DFT results

We ran r2SCAN meta-GGA on WGeSi (Ibam, no. 72) (uniaxial [010] strain of +1.2%) and found that its maximum first-shell Si–neighbour separation r_max is 2.750 Å and its mean lateral strain ε_lat is -0.153 %. When Pt₄Ni₂Ge₂Si (Amm2, no. 38) (-3% (001) biaxial strain) is calculated with GGA-PBEsol, the maximum first-shell Si–neighbour separation r_max is 2.628 Å and the strain perpendicular to the (001) plane is 3.709 %.